Simulation summary

Within transition-state theory on optB88-vdW//r2SCAN+rVV10, MoO2Cl2 adsorbed on a full inhibitor layer of tris(dimethylamino)(methyl)silane (bound by SiMe(NMe2)3 + H* → SiC5H15N2* + C2H7N; 1.4 per nm²), less one molecule per cell, on amorphous SiO2 with 4.1 OH per nm² (1.45 nm² cell, gas at 10 Pa) (remark: not checked against measurements; one patch of a glass that a learned potential made; the slab has a lower form; with estimated vibrations) is found to have a lg θ$_{eq}$ for molecular adsorption at 400 °C, with no reactions considered of -7.4.
Within transition-state theory on rev-vdW-DF2//r2SCAN+rVV10, bis(cyclopentadienyl)ruthenium adsorbed on a full inhibitor layer of acetylacetone (enol) (bound by Hacac → C5H7O2* + ½ H2; 2.5 per nm²) on bare Ru(0001) (1.57 nm² cell, gas at 10 Pa) (remark: not checked against measurements; with estimated vibrations) is found to have a lg θ$_{eq}$ for molecular adsorption at 250 °C, with no reactions considered of -6.4.
Within transition-state theory on optB88-vdW//r2SCAN+rVV10, MoO2Cl2 adsorbed on a full inhibitor layer of benzenethiol (bound by PhSH + NH2* → C6H5S* + NH3; 3.4 per nm²) on a-Si$_{3}$N$_{4}$ slab terminated by NH$_{2}$ (4.3 nm⁻²) and NH (4.3 nm⁻²) (1.16 nm² cell, gas at 10 Pa) (remark: not checked against measurements; one patch of a glass that a learned potential made; the slab has a lower form; with estimated vibrations) is found to have a lg θ$_{eq}$ for molecular adsorption at 400 °C, with no reactions considered of -8.7.